{"compound": "C8H12Cl2N6O4", "space_group": "#15", "method": "r²SCAN+rVV10", "nearest neighbours (H–N) [Å]": 1.01, "nearest neighbours (C–O) [Å]": 1.25, "nearest neighbours (C–N) [Å]": 1.33, "nearest neighbours (C–C) [Å]": 1.40, "nearest neighbours (C–Cl) [Å]": 1.74}